PBEsol on r2SCAN geometries gives vacancy-assisted Hf migration in cubic TiC [Fm-3m] (substitutional on the Ti site, paired with V_Ti) (remark: not checked against measurements) a solute–vacancy binding enthalpy at 0 K (positive when the pair is bound) of 0.11 eV.
DFT (r2SCAN) gives Be migration by the vacancy mechanism in NiSi2 [Fm-3m] (on Si's site, paired with a vacancy of Si) (remark: not checked against measurements) a solute–vacancy binding enthalpy at 0 K (positive when the pair is bound) of -0.13 eV.
PBEsol on r2SCAN geometries predicts that vacancy-assisted Pt migration in tetragonal Al2Cu [I4/mcm] (from substitutional Pt on the Al sublattice plus an Al vacancy, the most stable pair having Pt on an Cu site) (remark: not checked against measurements; the host rearranges differently round the pair and the lone vacancy) has a solute–vacancy binding enthalpy at 0 K (positive when the pair is bound) of 0.28 eV.
DFT (r2SCAN) gives vacancy-assisted K migration in hexagonal MoP [P-6m2] (substitutional on the Mo site, paired with V_Mo) (remark: not checked against measurements; a structure wasn't relaxed in its final electronic state) a solute–vacancy binding enthalpy at 0 K (positive when the pair is bound) of 0.42 eV.
PBEsol on r2SCAN geometries gives vacancy-assisted Ag migration in hexagonal NbSi2 [P6222] (substitutional on the Si site, paired with V_Si) (remark: not checked against measurements) a solute–vacancy binding enthalpy at 0 K (positive when the pair is bound) of 0.17 eV.
RPBE on r2SCAN geometries gives vacancy-assisted Zr migration in hexagonal VN [P-6m2] (on the V sublattice, in a pair with one V vacancy) (remark: not checked against measurements; a structure wasn't relaxed in its final electronic state) a solute–vacancy binding enthalpy at 0 K (positive when the pair is bound) of 0.93 eV.
DFT (r2SCAN) gives Os migration by the vacancy mechanism in MoN [Pnma] (on Mo's site, paired with a vacancy of Mo, axes b < c < a) (remark: not checked against measurements; the perfect host can distort, which makes this less sure) a solute–vacancy binding enthalpy at 0 K (positive when the pair is bound) of 0.36 eV.
optB86b-vdW on r2SCAN geometries gives vacancy-assisted Ga migration in hexagonal TaSi2 [P6222] (substitutional on the Si site, paired with V_Si) (remark: not checked against measurements) a solute–vacancy binding enthalpy at 0 K (positive when the pair is bound) of 0.00 eV.